Calculated properties

[PBEsol ΔSCF on r2SCAN geometries] m-HfO2, F–F defect pair (F_i–F_O), charge 0, on the O site with 3 Hf at 2.04 to 2.14 Å, atom: Hf with 6 O at 2.04 to 2.29 Å and 2 F at 2.27 to 2.47 Å, 2.3 Å from the defect (remark: such values missed their lab check, which had only other elements; the frozen core may make Hf's shifts 10 to 20% too large): Hf 4f core-level shift relative to the perfect crystal = 0.54 eV